DFT results

compound, case, functional, remark, "RMS field spread σB of the whole In, Ga and H EPR hyperfine pattern about its center of gravity [mT]", "standard deviation of the full EPR spectrum due to In, Ga and H hyperfine splittings excluding the largest-contributing nucleus [mT]", "PR_spin (fraction of cell, ≈170 atoms)"
amorphous InGaZnO4 (cooled at 3 K/ps), "O vacancy (charge +1; the missing O was bonded to 1 In, 1 Ga and 1 Zn; nearest metals Ga at 1.9 Å, In at 2.1 Å, Zn at 2.2 Å, Ga at 3.6 Å and Ga at 3.7 Å)", r2SCAN meta-GGA, not checked against measurements; a learned potential made the glass; this form is never the stable one in HSE06, 102.7, 31.4, 0.033